Computed values

According to HSE06 ΔSCF on r2SCAN geometries, an In atom (with a share of the trapped electrons; neighbours O at 2.16, 2.26, 2.33, 2.40 and 2.42 Å; nearest metal Zn at 2.77 Å; 3.04 Å from the defect) at interstitial H (charge -1; as a hydroxyl; nearest metals Zn at 2.2 Å, In at 2.4 Å, In at 2.6 Å, Zn at 2.7 Å and Zn at 2.8 Å) in amorphous multicomponent oxide with In, Ga and Zn cations in a mole ratio of 2:1:3 (remark: not checked against measurements; a learned potential made the glass; it may ionize in a larger cell; metals trap two of the electrons, and in HSE06 such forms are almost never as stable as charge +1; without the cell's charged background, about 0.2 eV higher per unit of positive charge) has an In 3d chemical shift in binding energy, referenced to the average of all In sites in the defect-free film of -1.11 eV.

According to LAK ΔSCF on r2SCAN geometries, an In atom (with a share of the trapped electrons; neighbours O at 2.14, 2.22, 2.23, 2.25 and 2.42 Å; nearest metal Ga at 2.64 Å; 2.36 Å from the defect) at an O vacancy holding one H (charge -1; as H on metal; the missing O was bonded to 3 In and 1 Ga; nearest metals Ga at 1.5 Å, In at 2.4 Å, In at 2.4 Å, In at 2.5 Å and Ga at 3.6 Å) in amorphous indium gallium oxide with an atomic In:Ga ratio of 1:1 (remark: not checked against measurements; a learned potential made the glass; it may ionize in a larger cell; metals trap two of the electrons, and in HSE06 such forms are almost never as stable as charge +1; without the cell's charged background, about 0.2 eV higher per unit of positive charge) has an In 3d chemical shift in binding energy, referenced to the average of all In sites in the defect-free film of -0.48 eV.

According to r2SCAN ΔSCF, an In atom (with a share of the trapped electrons; neighbours O at 2.04, 2.08, 2.18 and 2.24 Å; H at 2.27 Å; nearest metal In at 2.97 Å; 2.27 Å from the defect) at an O vacancy holding one H (charge -1; as H on metal; the missing O was bonded to 1 In, 2 Ga and 1 Zn; nearest metals Ga at 1.8 Å, Ga at 2.2 Å, In at 2.5 Å, Ga at 3.0 Å and Zn at 3.2 Å) in amorphous multicomponent oxide with In, Ga and Zn cations in a mole ratio of 3:2:1 (remark: not checked against measurements; a learned potential made the glass; it may ionize in a larger cell; metals trap two of the electrons, and in HSE06 such forms are almost never as stable as charge +1; includes a lasting rearrangement of the glass; without the cell's charged background, about 0.2 eV higher per unit of positive charge) has an In 3d chemical shift in binding energy, referenced to the average of all In sites in the defect-free film of -0.13 eV.

At the r2SCAN ΔSCF level, the nearest metal to an H on metal at an O vacancy holding two H (charge 0) in amorphous In-Ga-Zn oxide (In:Ga:Zn = 4:1:1) (remark: not checked against measurements; a learned potential made the glass; some sites include a lasting rearrangement of the glass) shows a mean In 3d core-level binding-energy shift over 10 In sites (relative to the In mean in the defect-free film) of 0.00 eV, a lowest In 3d binding energy shift among 10 In sites with respect to the In average in the defect-free film of -0.54 eV, a highest indium 3d binding-energy shift among the 10 sites occupied by indium, with that element's mean in the defect-free film taken as zero of 0.32 eV, an In 3d binding energy shift scatter (1σ, 10 sites where the selected atom is In) of 0.25 eV, an In 3d XPS binding energy shift from the indium average of the defect-free film, mean of the 4 sites coordinated to 4 O and 1 H of 0.11 eV and an In 3d XPS binding energy shift from the indium average of the defect-free film, mean of the 5 sites coordinated to 5 O and 1 H of -0.08 eV.

According to LAK ΔSCF on r2SCAN geometries, an In atom (with a share of the trapped electrons; neighbours O at 2.14, 2.15 and 2.22 Å; nearest metal Zn at 2.69 Å; 3.23 Å from the defect) at an O vacancy holding one H (charge -1; as H on metal; the missing O was bonded to 2 In and 2 Zn; nearest metals Zn at 2.1 Å, Zn at 2.2 Å, In at 2.5 Å, In at 2.5 Å and In at 3.2 Å) in amorphous indium zinc oxide with an atomic In:Zn ratio of 2:1 (remark: not checked against measurements; a learned potential made the glass; the structure isn't a minimum in HSE06; it may ionize in a larger cell; metals trap two of the electrons, and in HSE06 such forms are almost never as stable as charge +1; includes a lasting rearrangement of the glass; without the cell's charged background, about 0.2 eV higher per unit of positive charge) has an In 3d chemical shift in binding energy, referenced to the average of all In sites in the defect-free film of -0.21 eV.

According to r2SCAN ΔSCF, an In atom (with a share of the trapped electrons; neighbours O at 2.08, 2.11 and 2.14 Å; nearest metal In at 2.76 Å; 1.56 Å from the defect) at an O vacancy with one H 3.6 Å away (charge -1; as H on metal; the missing O was bonded to 2 In and 1 Zn; the metals nearest to the vacant site are In at 1.6 Å, In at 2.1 Å, In at 2.2 Å, Zn at 2.6 Å and Zn at 3.1 Å) in amorphous multicomponent oxide with In, Ga and Zn cations in a mole ratio of 3:1:1 (remark: not checked against measurements; a learned potential made the glass; it may ionize in a larger cell; metals trap two of the electrons, and in HSE06 such forms are almost never as stable as charge +1; without the cell's charged background, about 0.2 eV higher per unit of positive charge) has an In 3d chemical shift in binding energy, referenced to the average of all In sites in the defect-free film of -0.60 eV.

According to LAK ΔSCF on r2SCAN geometries, an In atom (with a share of the trapped electrons; neighbours O at 2.07, 2.12 and 2.22 Å; nearest metal In at 2.86 Å; 3.28 Å from the defect) at interstitial H (charge -1; as a hydroxyl; nearest metals In at 2.6 Å, In at 2.6 Å, In at 2.8 Å, In at 2.9 Å and In at 3.3 Å) in amorphous In-Ga oxide (In:Ga = 2:1) (remark: not checked against measurements; a learned potential made the glass; metals trap two of the electrons, and in HSE06 such forms are almost never as stable as charge +1; without the cell's charged background, about 0.2 eV higher per unit of positive charge) has an In 3d chemical shift in binding energy, referenced to the average of all In sites in the defect-free film of -0.60 eV.

According to HSE06 ΔSCF on r2SCAN geometries, an In atom (neighbours O at 2.04, 2.20, 2.21, 2.35 and 2.43 Å; H at 1.89 Å; nearest metal Zn at 3.18 Å; 1.89 Å from the defect) at an O vacancy with one H 3.7 Å away (charge +1; as H on metal; the missing O was bonded to 3 In and 1 Zn; the metals nearest to the vacant site are Zn at 1.6 Å, In at 2.1 Å, In at 2.6 Å, Zn at 3.0 Å and In at 3.0 Å) in amorphous multicomponent oxide with In, Ga and Zn cations in a mole ratio of 5:1:3 (remark: not checked against measurements; a learned potential made the glass; without the cell's charged background, about 0.2 eV higher per unit of positive charge) has an In 3d chemical shift in binding energy, referenced to the average of all In sites in the defect-free film of 0.13 eV.